Computed values

Q: What does r2SCAN meta-GGA give for Ir2Si (P-62m)?
A: The epitaxial strain on ZnO(0001) at the optimal symmetry-conserving lattice match is 4.8 %, the minimum coincidence cell area A_min on ZnO(0001) for misfit up to 2% is 181 Å², the misfit strain for the best simple symmetry-preserving match to ZnO(0001) is 4.8 % and the misfit strain for the best simple lattice match to ZnO(0001) is 4.8 %.